Computed values

| compound | case | theory | remark | Bader charge of the reacting C atom at the transition state [e] | Bader charge of the reacting H atom at the transition state [e] |
|---|---|---|---|---|---|
| pristine Ru(0001) | reaction Ru(tmm)(CO)3 → C7H5O3Ru* + H* (by C-H scission; Ru(tmm)(CO)3 = tricarbonyl(trimethylenemethane)ruthenium) at a full inhibitor layer of HCOOH (bound by HCOOH → CHO2* + ½ H2; 7.6 per nm²), slab cell with a surface area of 1.57 nm² | r2SCAN+rVV10 | an unconfirmed saddle; the inhibitors move aside, over an unknown barrier | -0.23 | -0.04 |